DFT results

a parallel bilayer of H-WTe2 on SnS2 sliding from AbC AbA to AbC BcB stacking (site order bottom to top, uppercase = anion, coherently strained layers) was studied in HSE06-D3(BJ) on r2SCAN+rVV10 geometries (remark: not checked against measurements; rough at this method's coarser settings), where its Δ(V_vac,top − V_vac,bottom) equals 37.9 mV and its switchable vertical polarization in 2D (half the absolute difference in areal dipole density between the two states) equals 0.168 pC/m. Within r2SCAN+rVV10, a parallel bilayer of GaSe-type AlTe sliding from AbbA BccB to AbbA CaaC stacking (sites lettered from the bottom, anions in capitals) (remark: not checked against measurements) is found to have a Δ(V_vac,top − V_vac,bottom) of 38.3 mV, a switchable vertical polarization in 2D (half the absolute difference in areal dipole density between the two states) of 0.169 pC/m, a layer-layer binding energy of 13.61 meV Å⁻², an interlayer slip barrier of 15.94 meV per unit cell, an interlayer slip barrier per unit interface area of 1.107 meV Å⁻² and a theoretical shear strength for interlayer slip of 239 MPa.